With r2SCAN, we obtain for BaAg2ZrS4 in I222 a total magnetic moment per atom of 0.00 Bohr magnetons per atom.